{"compound": "S replacing Si at the (101) twin boundary of C54-type TiSi₂", "system": "1.24 solutes/nm², a < b < c setting", "method": "DFT-r2SCAN", "remark": "the solute's site lies off the boundary plane", "nearest-neighbour S–Ti spacing (minimum) [Å]": 2.43, "nearest-neighbour S–Si spacing (minimum) [Å]": 2.68, "sulfur solute charge by Bader partitioning [e]": -1.17, "solute-induced expansion normal to the boundary (relative to the clean boundary) [Å]": 0.04}